Simulation summary

Crystal, Space group, System, Theory, Remark, ⁶¹Ni isotropic hyperfine coupling constant a_iso [MHz], Dipolar hyperfine parameter T for ⁶¹Ni (A∥ = A_iso + 2T) [MHz]
anatase TiO2, I41/amd, "Ni on Ti's site, charge +2, spin 1, about C2 symmetry, nucleus: Ni with 6 O at 1.84 to 1.86 Å, part of the defect, 1.84 Å from the atom with the most spin", HSE06, "transition-metal guests' couplings missed their lab check; a lower, rearranged state exists", 18.1, 3.35